Crystal & Space group & System & Functional & Remark & ³¹P Fermi contact hyperfine constant [MHz] & Anisotropic part of the ³¹P hyperfine tensor, (A∥ − a$_{iso}$)/2 [MHz] \\
\hline
zinc-blende GaP & F-43m & O on P's site next to S on P's site, charge +1, spin 1/2, about Cs symmetry, nucleus: P with 4 Ga at 2.36 Å, 5.98 Å from the atom with the most spin, mean of 2 alike & PBEsol on HSE06 geometries & this charge is never the stable one; the isotropic part lacks core polarization; in a test radical the isotropic part was over 25% off the all-electron value & 48.0 & 5.64 \\
zincblende InP & F$\bar{4}$3m, cubic & magnesium replacing indium paired with antisite phosphorus on the indium sublattice (MgIn–PIn), charge 0, spin 1/2, about C1 symmetry, nucleus: P with 3 In at 2.56 to 2.57 Å and 1 P at 2.64 Å, with the most spin & HSE06 hybrid DFT & the isotropic part lacks core polarization & 791 & 110 \\